Computed values

Within r²SCAN, cubic Er-Be compound ErBe13 (Fm-3c, no. 226) is found to have an electrons per atom (filled shells, Er 5d) of 2.0 and a band centre from the Fermi level (filled shells, Er 5d) of -2.57 eV.
Within r²SCAN, δ′-NbN is found to have a quadrupole coupling size (N) of 0.372 MHz and a highest NQR line (N) of 0.279 MHz.
Within r²SCAN, RbNa2AgO2 (Pnnm) is found to have an electron density of states mass of 0.89 m_e, an effective density of conduction states at 300 K of 2.1e+19 per cm³, a distance to the next conduction band of 1.14 eV, a hole mass of 9.5 m_e, a hole density of states mass of 18 m_e and an effective density of valence states at 300 K of 1.9e+21 per cm³.
monoclinic cobalt aluminum oxide (Co3AlO6) (C2/m, no. 12) was studied in r2SCAN+U, where its plasma frequency equals 0.72 eV, its rms Fermi velocity equals 1.29 ×10⁵ m/s, its resistivity times mean free path equals 130 ×10⁻¹⁶ Ω m², its lowest plasma frequency equals 0.21 eV, its highest plasma frequency equals 1.02 eV and its resistivity times mean free path along best axis equals 66.0 ×10⁻¹⁶ Ω m².
Within r²SCAN, orthorhombic Ca-Au-Sn compound Ca2Au3Sn (Pmm2, no. 25) is found to have a calculated band gap with spin-orbit coupling of 0.00 eV.
Within r²SCAN, hexagonal Y-Rh-Al compound YRh2Al3 (P6/mmm, no. 191) is found to have a quadrupole coupling size (Al) of 11.4 MHz and a highest NQR line (Al) of 3.04 MHz.
tetragonal cesium rubidium silver bromide (CsRbAg2Br4) (P4/mmm, no. 123) was studied in r2SCAN+rVV10, where its formation energy equals -1.2 eV/atom.
Within r2SCAN+rVV10, trigonal potassium calcium bismuth bromide (KCaBiBr6) (P-31c, no. 163) is found to have an energy above hull of 13 meV/atom, a cohesive energy of 3.20 eV/atom, a density of 3.93 g/cm³ and a formation energy with spin-orbit coupling of -1.533 eV/atom.